Pt3 Se4 (R-3m), substitutional I on the Se site (I_Se) (site 2 of 2), substituted fraction x = 1/16; r2SCAN+rVV10; mean density of states in a window of roughly ±0.4 eV centred on EF 0.310 states/eV per atom
Ge1 La2 Zn3 (Pmm2); HSEsol; mean density of states in a window of roughly ±0.4 eV centred on EF 0.634 states/eV per atom
C1 Ge2 Si7 (R3m); r²SCAN; mean density of states in a window of roughly ±0.4 eV centred on EF 0.055 states/eV per atom
Fe1 Ta3 (Pm-3n), neutral Ta-on-Fe antisite (Ta_Fe), 32 atoms per supercell; PBEsol; mean density of states in a window of roughly ±0.4 eV centred on EF 0.797 states/eV per atom
Ag1 Rh4 Sb3 Sr2 (P-4m2); r2SCAN+SOC; mean density of states in a window of roughly ±0.4 eV centred on EF 0.610 states/eV per atom
Al7 Ni1 (Fm-3m); HSE06 (remark: doubtful); mean density of states in a window of roughly ±0.4 eV centred on EF 0.384 states/eV per atom
N1 Ta1 Ti3 (Pm-3m), neutral vacancy on the Ta sublattice (V_Ta), 40 atoms per supercell; HSE06; mean density of states in a window of roughly ±0.4 eV centred on EF 0.472 states/eV per atom
B1 ScS, substitutional La on the Sc site (La_Sc), substituted fraction x = 1/16; r2SCAN+D3(BJ)-ATM; mean density of states in a window of roughly ±0.4 eV centred on EF 0.544 states/eV per atom
S3 Se5 Ta2 W2 (Cm); rev-vdW-DF2; mean density of states in a window of roughly ±0.4 eV centred on EF 0.384 states/eV per atom
Ni5 Sc1 Sn5 Zr4 (R3m); HSE06; mean density of states in a window of roughly ±0.4 eV centred on EF 0.299 states/eV per atom
Cu1 Nb3 (P4/nmm), neutral vacancy on the Nb sublattice (V_Nb) (next to 1 Cu and 13 Nb), 32 atoms per supercell; r²SCAN; mean density of states in a window of roughly ±0.4 eV centred on EF 0.854 states/eV per atom
Hf1 Nb11 (C2/m), neutral Hf-on-Nb antisite (Hf_Nb) (site 2 of 5), 36 atoms per supercell; r2SCAN+SOC; mean density of states in a window of roughly ±0.4 eV centred on EF 1.339 states/eV per atom